Simulation summary

We ran r2SCAN+rVV10 on a full inhibitor layer of tris(dimethylamino)(methyl)silane (bound by SiMe(NMe2)3 → SiC7H20N3* + ½ H2) on clean TiN(100) surface (in-plane cell area 1.78 nm², areal density of 1.1 molecules/nm²) (remark: its electronic state is in doubt; this layer may not form) and found that its mean length of the C-Ti bonds to the surface is 2.22 Å, its mean length of the N-Ti bonds to the surface is 2.45 Å, its mean Bader charge of a molecule's largest adsorbed fragment is -0.63 e and its change in the cell's dipole moment from the uninhibited surface (positive if its positive end points outward) is 0.59 e Å.